{"compound": "Ni2Al5", "space_group": "C2/m", "method": "optB88-vdW", "electronic density of states near the Fermi level (within about 0.4 eV) [states/eV per atom]": 0.342}
{"compound": "HfNbC2", "space_group": "#166", "system": "neutral interstitial O (O_i), 28 atoms per supercell", "method": "MS2", "electronic density of states near the Fermi level (within about 0.4 eV) [states/eV per atom]": 0.247}
{"compound": "InGa2SbAs2", "space_group": "#156", "system": "Zn atom occupying a Ga lattice site (ZnGa) (next to 1 As and 3 Sb), substitution level 1/8", "method": "LDA", "electronic density of states near the Fermi level (within about 0.4 eV) [states/eV per atom]": 0.116}
{"compound": "HfZrTi2N4", "space_group": "#119", "system": "Mo atom occupying a Ti lattice site (MoTi) (site 1 of 2), substitution level 1/8", "method": "PW91", "electronic density of states near the Fermi level (within about 0.4 eV) [states/eV per atom]": 0.412}
{"compound": "WC-type TaN", "system": "neutral missing N atom (VN), 36 atoms per supercell", "method": "GGA-PBEsol", "electronic density of states near the Fermi level (within about 0.4 eV) [states/eV per atom]": 0.215}
{"compound": "ordered TiSi0.5Ge0.5", "space_group": "#12", "system": "neutral missing Ti atom (VTi), 28 atoms per supercell", "method": "r²SCAN", "electronic density of states near the Fermi level (within about 0.4 eV) [states/eV per atom]": 0.606}
{"compound": "ordered Hf0.5Zr0.5N", "space_group": "#12", "system": "C atom occupying a N lattice site (CN) (next to 2 Hf and 4 Zr), doped with 6.25% carbon", "method": "GGA-PBEsol", "electronic density of states near the Fermi level (within about 0.4 eV) [states/eV per atom]": 0.311}
{"compound": "Ta3Cr2NbC6", "space_group": "#25", "method": "GGA-PBEsol", "electronic density of states near the Fermi level (within about 0.4 eV) [states/eV per atom]": 0.430, "electron spin polarization in an energy window around EF [%]": 22.89, "highest spin magnetic moment among all atomic sites [μ_B]": 2.041, "ΔH_mix relative to Ta5NbC6 (Pmmm) and Cr5NbC6 (Pmmm) [meV atom⁻¹]": 34.48}
{"compound": "AlAgCu2", "space_group": "P2/m", "method": "GGA-PBEsol", "electronic density of states near the Fermi level (within about 0.4 eV) [states/eV per atom]": 0.283}
{"compound": "Hf2TaC3", "space_group": "#139", "system": "neutral missing Ta atom (VTa), 30 atoms per supercell", "method": "GGA-PBE", "electronic density of states near the Fermi level (within about 0.4 eV) [states/eV per atom]": 0.225}
{"compound": "Rh2Bi", "space_group": "#225", "system": "neutral missing Bi atom (VBi), 24 atoms per supercell", "method": "r²SCAN", "electronic density of states near the Fermi level (within about 0.4 eV) [states/eV per atom]": 0.718}
{"compound": "Au2InSnSb2", "space_group": "#160", "system": "neutral Au-on-Sn antisite defect (AuSn), 24 atoms per supercell", "method": "GGA-PBEsol", "electronic density of states near the Fermi level (within about 0.4 eV) [states/eV per atom]": 0.405}
{"compound": "InGa2AsSb2", "space_group": "P3m1", "system": "neutral Sb-on-As antisite, 24-atom cell", "method": "GGA-PBEsol", "electronic density of states near the Fermi level (within about 0.4 eV) [states/eV per atom]": 0.085}
{"compound": "Mo4FeCoB4", "space_group": "#83", "method": "LDA", "electronic density of states near the Fermi level (within about 0.4 eV) [states/eV per atom]": 0.651, "electron spin polarization in an energy window around EF [%]": -7.72, "highest spin magnetic moment among all atomic sites [μ_B]": 2.016}
{"compound": "Ta5AuS", "space_group": "#216", "system": "neutral S self-interstitial (S_i), 28 atoms per supercell", "method": "GGA-PBE", "electronic density of states near the Fermi level (within about 0.4 eV) [states/eV per atom]": 0.582}
{"compound": "PtNiCuAl3", "space_group": "#160", "system": "Zn atom occupying an Al lattice site (ZnAl) (next to 3 Al, 3 Cu, 3 Ni and 1 Pt), substitution level 1/12", "method": "GGA-PBEsol", "electronic density of states near the Fermi level (within about 0.4 eV) [states/eV per atom]": 0.514}